Computed values

crystal	system	theory	remark	result
monoclinic hafnium oxide	S_O–Sc_Hf, charge -1, on the O site with 3 Hf at 2.04 to 2.14 Å, atom: S with 1 Sc at 2.35 Å, 4 Hf at 2.37 to 3.15 Å and 8 O at 2.72 to 3.03 Å, part of the defect	r²SCAN	-	ground-state q_Bader(S) -1.13 e
fluorine-passivated Si(100)-2×1 surface with a single F on every dimer atom	S atom (in F4S, which has no bond to the surface; bonded to 4 F) of reacted SF6 (split into F4S (with no bond to the surface) and 2 × F (on Si)), coverage 0.85 per nm²	r²SCAN on r²SCAN+rVV10 geometries	other products may be lower; less sure, as electrons probably drifted into a level that the hole pulls down; a charge-transfer final state, so the main line may lie higher	S Bader charge (core-hole state, incl. hole charge) 2.11 e; adsorbate Bader electron gain in the core-hole state (overstates charge transfer) 0.50